First-principles data

We ran r2SCAN on platinum at the zirconium position in Pb2ZrTiO6 (PZT 50/50) (space group R3m) and found that its Pt–O nearest-neighbour bond length for charge +3 is 1.92 angstrom, its off-centre displacement of the Pt atom at charge +3 is 0.23 angstrom, its Pt–O nearest-neighbour bond length for charge +2 is 1.92 angstrom, its off-centre displacement of the Pt atom at charge +2 is 0.22 angstrom, its Pt–O nearest-neighbour bond length for charge +1 is 1.93 angstrom and its off-centre displacement of the Pt atom at charge +1 is 0.22 angstrom.